Computed values

GGA-PBEsol run on rhombohedral NiCuAl2 (R3m) finished: C13 = 81.06 GPa, C33 = 259.4 GPa, C44 = 60.88 GPa, Poisson's ratio νH in the Hill approximation = 0.313, aggregate compressional wave velocity VP = 5.933 km s⁻¹, vt (polycrystal) = 3.094 km s⁻¹
GGA-PBEsol run on tetragonal Zr2TiRh (P4/mmm) finished: C13 = 109.5 GPa, C33 = 175.5 GPa, C44 = 55.10 GPa, Poisson's ratio νH in the Hill approximation = 0.349, aggregate compressional wave velocity VP = 5.086 km s⁻¹, vt (polycrystal) = 2.448 km s⁻¹
rev-vdW-DF2 run on trigonal CdSbAs (P3m1) finished: C13 = 30.40 GPa, C33 = 55.01 GPa, C44 = 22.34 GPa, Poisson's ratio νH in the Hill approximation = 0.293, aggregate compressional wave velocity VP = 3.125 km s⁻¹, vt (polycrystal) = 1.691 km s⁻¹
HSE run on tetragonal MoIr2Al (P4/mmm) finished: C13 = 199.4 GPa, C33 = 472.5 GPa, C44 = 210.7 GPa, Poisson's ratio νH in the Hill approximation = 0.244, aggregate compressional wave velocity VP = 6.032 km s⁻¹, vt (polycrystal) = 3.512 km s⁻¹
GGA-PBEsol run on tetragonal NiTa (P4/nmm) finished: C13 = 180.7 GPa, C33 = 341.7 GPa, C44 = 110.4 GPa, Poisson's ratio νH in the Hill approximation = 0.332, aggregate compressional wave velocity VP = 4.949 km s⁻¹, vt (polycrystal) = 2.482 km s⁻¹
HSE run on Pt2AuIn (P4/mmm) finished: C13 = 162.4 GPa, C33 = 257.5 GPa, C44 = 86.05 GPa, Poisson's ratio νH in the Hill approximation = 0.341, aggregate compressional wave velocity VP = 3.994 km s⁻¹, vt (polycrystal) = 1.964 km s⁻¹
GGA-PBEsol run on tetragonal MgZr2Al (I4/mmm) finished: C13 = 72.99 GPa, C33 = 115.7 GPa, C44 = 79.10 GPa, isotropically averaged Drude plasma energy = 4.381 eV, Drude plasma frequency for light polarized in the basal plane = 4.902 eV, Drude plasma energy ħω_p along the c axis = 3.085 eV
GGA-PBEsol run on trigonal Cd2Zn2SSe3 (P3m1) finished: C13 = 40.82 GPa, C33 = 110.2 GPa, C44 = 16.33 GPa, Poisson's ratio νH in the Hill approximation = 0.348, aggregate compressional wave velocity VP = 4.035 km s⁻¹, vt (polycrystal) = 1.947 km s⁻¹
GGA-PBEsol run on hexagonal TaAuCu (P-6m2) finished: C13 = 119.7 GPa, C33 = 390.3 GPa, C44 = 54.14 GPa, isotropically averaged Drude plasma energy = 4.898 eV, Drude plasma frequency for light polarized in the basal plane = 3.066 eV, Drude plasma energy ħω_p along the c axis = 7.292 eV
HSE run on tetragonal ScCuTe2 (P-42_1m) finished: C13 = 43.64 GPa, C33 = 76.20 GPa, C44 = 35.07 GPa, Poisson's ratio νH in the Hill approximation = 0.279, aggregate compressional wave velocity VP = 3.897 km s⁻¹, vt (polycrystal) = 2.158 km s⁻¹
GGA-PBEsol run on Fe4Al3 (I4/mmm) finished: C13 = 124.5 GPa, C33 = 189.5 GPa, C44 = 118.7 GPa, maximum local spin moment = 2.108 μ_B, Poisson's ratio νH in the Hill approximation = 0.279, aggregate compressional wave velocity VP = 6.152 km s⁻¹
r²SCAN run on rhombohedral Li3WO3F3 (R3) finished: C13 = 33.74 GPa, C33 = 136.3 GPa, C44 = 30.83 GPa, Poisson's ratio νH in the Hill approximation = 0.263, aggregate compressional wave velocity VP = 4.868 km s⁻¹, vt (polycrystal) = 2.759 km s⁻¹
GGA-PBEsol run on rhombohedral RbTlPb2Cl6 (R3) finished: C13 = 18.83 GPa, C33 = 20.20 GPa, C44 = 8.41 GPa, Poisson's ratio νH in the Hill approximation = 0.381, aggregate compressional wave velocity VP = 2.530 km s⁻¹, vt (polycrystal) = 1.108 km s⁻¹
rVV10 run on trigonal Zr2PtS6 (P-3m1) finished: C13 = 15.37 GPa, C33 = 42.19 GPa, C44 = 13.03 GPa, Poisson's ratio νH in the Hill approximation = 0.237
GGA-PBEsol run on tetragonal ScZn2Ge (P4/mmm) finished: C13 = 50.88 GPa, C33 = 145.8 GPa, C44 = 64.34 GPa, isotropically averaged Drude plasma energy = 5.920 eV, Drude plasma frequency for light polarized in the basal plane = 6.173 eV, Drude plasma energy ħω_p along the c axis = 5.377 eV
GGA-PBEsol run on hexagonal Sc6CuP2 (P-62m) finished: C13 = 59.69 GPa, C33 = 121.6 GPa, C44 = 61.36 GPa, maximum local spin moment = 0.094 μ_B, Poisson's ratio νH in the Hill approximation = 0.273, aggregate compressional wave velocity VP = 6.259 km s⁻¹
GGA-PBEsol run on Al2TeSe4 (I4/m) finished: C13 = 12.22 GPa, C33 = 89.13 GPa, C44 = 19.69 GPa, Poisson's ratio νH in the Hill approximation = 0.149, aggregate compressional wave velocity VP = 3.368 km s⁻¹, vt (polycrystal) = 2.163 km s⁻¹
r²SCAN run on ScInN2 (I41/amd) finished: C13 = 140.4 GPa, C33 = 327.4 GPa, C44 = 147.8 GPa, Poisson's ratio νH in the Hill approximation = 0.246, aggregate compressional wave velocity VP = 7.458 km s⁻¹, vt (polycrystal) = 4.327 km s⁻¹
GGA-PBEsol run on trigonal NaTlS (P3m1) finished: C13 = 10.55 GPa, C33 = 25.63 GPa, C44 = 5.54 GPa, Poisson's ratio νH in the Hill approximation = 0.301, aggregate compressional wave velocity VP = 2.271 km s⁻¹, vt (polycrystal) = 1.213 km s⁻¹
GGA-PBEsol run on trigonal CoPdSn2 (P-3m1) finished: C13 = 98.62 GPa, C33 = 218.8 GPa, C44 = 84.64 GPa, isotropically averaged Drude plasma energy = 6.012 eV, Drude plasma frequency for light polarized in the basal plane = 6.836 eV, Drude plasma energy ħω_p along the c axis = 3.870 eV
GGA-PBEsol run on tetragonal LiBaAgVSe4 (I-4) finished: C13 = 27.97 GPa, C33 = 49.46 GPa, C44 = 11.63 GPa, maximum local spin moment = 1.012 μ_B, Poisson's ratio νH in the Hill approximation = 0.355, aggregate compressional wave velocity VP = 3.372 km s⁻¹
optB88-vdW run on tetragonal Ag2SI4 (I4/m) finished: C13 = 10.15 GPa, C33 = 32.85 GPa, C44 = 5.85 GPa, Poisson's ratio νH in the Hill approximation = 0.296, aggregate compressional wave velocity VP = 2.295 km s⁻¹, vt (polycrystal) = 1.235 km s⁻¹
GGA-PBEsol run on trigonal HgAlTeI (P3m1) (remark: doubtful: it relaxed to a cell whose proportions differ from the given one's by over 8%) finished: C13 = 6.53 GPa, C33 = 17.26 GPa, C44 = 5.68 GPa, Poisson's ratio νH in the Hill approximation = 0.252, aggregate compressional wave velocity VP = 2.164 km s⁻¹, vt (polycrystal) = 1.246 km s⁻¹
GGA-PBEsol run on tetragonal Hf2MoAg (P4/mmm) finished: C13 = 110.2 GPa, C33 = 164.6 GPa, C44 = 57.44 GPa, isotropically averaged Drude plasma energy = 4.856 eV, Drude plasma frequency for light polarized in the basal plane = 4.718 eV, Drude plasma energy ħω_p along the c axis = 5.120 eV
HSE run on tetragonal TaNiAl2 (P4/mmm) finished: C13 = 127.2 GPa, C33 = 230.2 GPa, C44 = 125.3 GPa, Poisson's ratio νH in the Hill approximation = 0.274, aggregate compressional wave velocity VP = 5.808 km s⁻¹, vt (polycrystal) = 3.243 km s⁻¹
AM05 run on tetragonal AuFeI4 (I-4) (remark: not the ground state) finished: C13 = 9.06 GPa, C33 = 15.20 GPa, C44 = 7.63 GPa, maximum local spin moment = 3.467 μ_B, Poisson's ratio νH in the Hill approximation = 0.305, aggregate compressional wave velocity VP = 1.645 km s⁻¹
GGA-PBEsol run on tetragonal Pd2RhAl (P4/mmm) finished: C13 = 173.8 GPa, C33 = 272.6 GPa, C44 = 106.9 GPa, Poisson's ratio νH in the Hill approximation = 0.342, aggregate compressional wave velocity VP = 5.491 km s⁻¹, vt (polycrystal) = 2.693 km s⁻¹
rVV10 run on rhombohedral Pb2BiNbO6 (R3) finished: C13 = 58.83 GPa, C33 = 66.39 GPa, C44 = 21.20 GPa, Poisson's ratio νH in the Hill approximation = 0.390
BLYP run on hexagonal BaAuCu (P-6m2) finished: C13 = 32.86 GPa, C33 = 66.13 GPa, C44 = 21.91 GPa, Poisson's ratio νH in the Hill approximation = 0.323, aggregate compressional wave velocity VP = 3.139 km s⁻¹, vt (polycrystal) = 1.606 km s⁻¹
GGA-PBEsol run on trigonal Fe2Ga2Ge (P-3m1) (remark: not the ground state) finished: C13 = 59.00 GPa, C33 = 303.9 GPa, C44 = 61.93 GPa, maximum local spin moment = 1.372 μ_B, Poisson's ratio νH in the Hill approximation = 0.275, aggregate compressional wave velocity VP = 5.116 km s⁻¹
BEEF-vdW run on tetragonal ordered Na1.5Li0.5Te (P-4m2) finished: C13 = 14.42 GPa, C33 = 38.47 GPa, C44 = 9.46 GPa, Poisson's ratio νH in the Hill approximation = 0.289, aggregate compressional wave velocity VP = 3.505 km s⁻¹, vt (polycrystal) = 1.909 km s⁻¹
GGA-PBEsol run on NiAs-type SnCu (P6_3/mmc) finished: C13 = 57.05 GPa, C33 = 167.1 GPa, C44 = 54.35 GPa, Poisson's ratio νH in the Hill approximation = 0.313, aggregate compressional wave velocity VP = 4.171 km s⁻¹, vt (polycrystal) = 2.176 km s⁻¹